Computed values

* NaSrSb [Pnma]: DFT (r2SCAN) formation energy per atom -1.0 eV/atom
* cesium platinide [P63/mmc]: DFT (r2SCAN) formation energy per atom -0.1 eV/atom
* CuHg2InS4 [I-4]: DFT (r2SCAN) formation energy per atom -0.4 eV/atom
* TlAg7Au8F32 [I422]: PBE0 formation energy per atom -1.2 eV/atom
* Pd3Se4 [Fd-3m]: r2SCAN+rVV10 formation energy per atom -0.3 eV/atom
* Ba3Zr2O7 [I4/mmm]: SCAN formation energy per atom -3.5 eV/atom
* AuCdSb [F-43m]: DFT (r2SCAN) formation energy per atom -0.1 eV/atom
* Ca3Zr4V(AsO4)8 [Fmm2]: B3LYP formation energy per atom -2.3 eV/atom
* Ti6SiC4 [Cmcm]: DFT (r2SCAN) formation energy per atom -0.9 eV/atom
* Th2Fe2Ge2N [C2/m]: DFT (r2SCAN) formation energy per atom -0.7 eV/atom
* Hf2TiO6 [P42/mnm]: hybrid DFT (HSE06) formation energy per atom -3.4 eV/atom
* CdSbBr [Cmcm]: rev-vdW-DF2 formation energy per atom -0.4 eV/atom